Calculated properties

HSE06 predicts that zincblende cadmium(II) selenide (temperature: 300) has a lattice thermal conductivity along c at 300 K by the Boltzmann equation in HSE06 of 10.19 W/(m K). In experiments on CdSe (hexagonal, P63mc), the thermal conductivity is 6.9 W/(m K) (single crystal, along c).
HSE06 gives HgLi₂O₂ [I4/mmm] a formation energy of -1.23 eV per atom.
r2SCAN+rVV10 predicts that LiBC (lithium borocarbide) [P6₃/mmc] has a density of 2.18 g/cm³, an energy above competing phases of -88 meV/atom and a cohesive energy of 5.66 eV/atom.
r2SCAN gives Li2ZrCl6 [P-31m] a volume of 21.9 Å³ per atom.
HSE06 gives Ga2AlN3 [Cmc21] a highest vibration at Γ, without the longitudinal shift, in HSE06 of 724 cm⁻¹, a strength of the strongest infrared line in HSE06 of 1656 km/mol per formula unit, a strength per volume of all the infrared lines in HSE06 of 86.53 km/mol per Å³ and a share of the strongest infrared line in the strength of all, in HSE06 of 29 %.
full matrix elements in PBEsol, on HSE06's bands gives Al₂CS [P3̄m1] (carriers: holes) a hole mobility from full matrix elements of 12 cm²/(V s).
r2SCAN gives C₂NbU [R3̄m] a net magnetic moment of 0.00 μB per atom.
r2SCAN predicts that AgCu₄Tm [F4̄3m] has a shear modulus of 47 GPa and a Young's modulus of 125 GPa.